Calculations on Ta2Nb2CN (space group P-3m1, trigonal) (same cell size and shape as Ta2Mo2CN) with DFT-PBEsol yield a c-axis resistivity–mean free path product of 10.88 10⁻¹⁶ Ω m².
With DFT (r2SCAN), we obtain for Ti3MoSi2 (space group P-3m1, trigonal) a c-axis resistivity–mean free path product of 10.83 10⁻¹⁶ Ω m².
With DFT (r2SCAN), we obtain for PtNiCu2 (space group P4/mmm, tetragonal) a c-axis resistivity–mean free path product of 10.08 10⁻¹⁶ Ω m².
With DFT (r2SCAN), we obtain for ZrAl2Si2 (space group P-3m1, trigonal) a c-axis resistivity–mean free path product of 118.3 10⁻¹⁶ Ω m².
Calculations on CaPt2B2C (space group I4/mmm) (on the lattice of SrPt2B2C) with DFT (r2SCAN) yield a c-axis resistivity–mean free path product of 27.62 10⁻¹⁶ Ω m².
With DFT-PBEsol, we obtain for BaPdSi3 (space group I4mm, tetragonal) a c-axis resistivity–mean free path product of 23.22 10⁻¹⁶ Ω m².
Calculations on HfAuCu (space group P4/nmm, tetragonal) (same cell size and shape as HfPdCu) with DFT-PBEsol yield a c-axis resistivity–mean free path product of 50.29 10⁻¹⁶ Ω m².
Calculations on ZrNi4Ag (space group F-43m, cubic) (+2.4% (001) biaxial strain, out-of-plane dimension fixed) with DFT (r2SCAN) yield a c-axis resistivity–mean free path product of 12.53 10⁻¹⁶ Ω m², a strain energy E_s of 18.77 meV/atom and an average in-plane normal stress (+ tensile, − compressive) of 9.050 GPa.
Calculations on Ti2Zn (space group P-62m, hexagonal) with DFT-PBEsol yield a c-axis resistivity–mean free path product of 15.80 10⁻¹⁶ Ω m².
With DFT-PBEsol, we obtain for CaCu3B2 (space group P6/mmm, hexagonal) a c-axis resistivity–mean free path product of 7.537 10⁻¹⁶ Ω m².
With DFT (r2SCAN), we obtain for Ca3Cd2Al (space group P4/mmm, tetragonal) (same cell size and shape as Ca3Mg2Al) a c-axis resistivity–mean free path product of 13.09 10⁻¹⁶ Ω m².
With DFT-PBEsol, we obtain for BaZn2SiSn (space group I4mm, tetragonal) a c-axis resistivity–mean free path product of 37.50 10⁻¹⁶ Ω m².
With DFT-PBEsol, we obtain for HfTaSi (space group P4/nmm, tetragonal) a c-axis resistivity–mean free path product of 30.12 10⁻¹⁶ Ω m².
With DFT (r2SCAN), we obtain for BaAuGaSn2 (space group I4mm, tetragonal) a c-axis resistivity–mean free path product of 32.82 10⁻¹⁶ Ω m².
With DFT (r2SCAN), we obtain for Pd3MgCu2 (space group P-3m1, trigonal) a c-axis resistivity–mean free path product of 11.34 10⁻¹⁶ Ω m².
With DFT (r2SCAN), we obtain for SrCa2LiN (space group P4/mmm, tetragonal) (same cell size and shape as SrCa2AgN) a c-axis resistivity–mean free path product of 15.91 10⁻¹⁶ Ω m².
Calculations on NbO (space group Pm-3m) (+1% uniaxial strain along [111]) with DFT-PBEsol yield a c-axis resistivity–mean free path product of 10.29 10⁻¹⁶ Ω m², a strain energy E_s of 1.130 meV/atom and a uniaxial stress (+ tensile, − compressive) of 2.976 GPa.
With DFT-PBEsol, we obtain for Ta2Ru3 (space group I4/mmm, tetragonal) a c-axis resistivity–mean free path product of 40.00 10⁻¹⁶ Ω m².
With DFT (r2SCAN), we obtain for SrCu2Ge2 (space group I4/mmm, tetragonal) a c-axis resistivity–mean free path product of 10.29 10⁻¹⁶ Ω m².
With DFT-PBEsol, we obtain for MoCo2B2 (space group I4/mmm, tetragonal) (same cell size and shape as NbCo2B2) a c-axis resistivity–mean free path product of 5.282 10⁻¹⁶ Ω m².
With r2SCAN+rVV10, we obtain for YCoNiB2 (space group I-4m2, tetragonal) a c-axis resistivity–mean free path product of 10.63 10⁻¹⁶ Ω m².
Calculations on ordered Hf1.5Zr0.5Al (space group P-3m1, trigonal) (same cell size and shape as Hf3NbAl2) with DFT-PBEsol yield a c-axis resistivity–mean free path product of 8.725 10⁻¹⁶ Ω m².
With DFT-PBEsol, we obtain for Y2HfNbSi2 (space group P-4m2, tetragonal) (same cell size and shape as Y2TaNbSi2) a c-axis resistivity–mean free path product of 26.09 10⁻¹⁶ Ω m².
With DFT-PBEsol, we obtain for W5Cu (space group P4/mmm, tetragonal) a c-axis resistivity–mean free path product of 10.43 10⁻¹⁶ Ω m².